compound & symmetry & functional & calculated density [g/cm³] & energy relative to competing phases [meV/atom] & E$_{coh}$ [eV/atom] & D(E$_{F}$) [per eV per atom] \\
\hline
orthorhombic Ba1 Ir3 La5 & Pnma & r2SCAN meta-GGA & 7.42 & 9 & 5.42 & 0.64 \\